DFT results

Task: estimate the r2SCAN meta-GGA result for a Cu3Ag2(100) slab (P4/nmm, #129) (thickness t = 11.5 Å) (remark: doubtful).
Answer: density of states within about 0.2 eV of the Fermi level 0.255 states/eV per atom

Task: estimate the DFT (PBEsol) result for an AgY3Mg2(110) slab (P4/mmm, #123) (thickness t = 10.4 Å).
Answer: density of states within about 0.2 eV of the Fermi level 1.161 states/eV per atom

Task: estimate the r2SCAN meta-GGA result for a Sn2CuNi(11-20) slab (P-3m1, #164) (thickness t = 8.0 Å).
Answer: density of states within about 0.2 eV of the Fermi level 0.620 states/eV per atom

Task: estimate the MS-B86bl result for Al2CuPd6 (Fmmm, #69).
Answer: density of states within about 0.2 eV of the Fermi level 0.345 states/eV per atom

Q: What does r2SCAN meta-GGA give for an AuNb4SiC2(11-20) slab (P-6m2, #187) (thickness t = 7.9 Å)?
A: The density of states within about 0.2 eV of the Fermi level is 0.562 states/eV per atom.

Q: What does DFT (PBEsol) give for the (11-20) surface of LaIrZn (P-6m2) (8.6 Å film)?
A: The density of states within about 0.2 eV of the Fermi level is 0.480 states/eV per atom.

Task: estimate the vdW-DF2 result for a V2CGe(11-20) slab (R3m, #160) (thickness t = 8.8 Å).
Answer: density of states within about 0.2 eV of the Fermi level 0.793 states/eV per atom

Task: estimate the BLYP result for a PtVHf2(110) slab (P4/mmm, #123) (thickness t = 6.9 Å).
Answer: density of states within about 0.2 eV of the Fermi level 1.155 states/eV per atom, spin polarisation near the Fermi level -19.87 % and largest spin moment on one atom 2.341 μB